Simulation summary

Formula; Case; Theory; Result
Hf0.5Zr0.5O2 in the antipolar Pbca structure, dual-substituted on the cation sublattice with 6.25% Y and 6.25% Ta; epitaxially strained to the (001) plane of the polar phase at 0% biaxial strain, in its own lowest-energy orientation, single Hf14Zr14Y2Ta2O64 SQS; r2SCAN+rVV10; "mean net Bader charge of Y 2.25 e; mean net Bader charge of Hf 2.73 e; mean net Bader charge of Zr 2.69 e; mean net Bader charge of Ta 3.04 e; mean net Bader charge of O -1.35 e"
(Y, Cl)-codoped ZrO2 in the antipolar Pbca structure (6.25% cation and 3.12% anion substitution, respectively); 0 GPa, Zr30Y2O62Cl2 quasirandom supercell, single configuration; r2SCAN+rVV10; "mean net Bader charge of Y 2.24 e; mean net Bader charge of Zr 2.68 e; mean net Bader charge of O -1.35 e; mean net Bader charge of Cl -0.70 e"
Hf0.5Zr0.5O2 in the antipolar Pbca structure, dual-substituted on the cation sublattice with 12.5% Y and 6.25% Mo; 0 GPa, Hf13Zr13Y4Mo2O64 quasirandom supercell, single configuration; r2SCAN+rVV10; "mean net Bader charge of Y 2.25 e; mean net Bader charge of Hf 2.73 e; mean net Bader charge of Zr 2.69 e; mean net Bader charge of Mo 2.84 e; mean net Bader charge of O -1.33 e"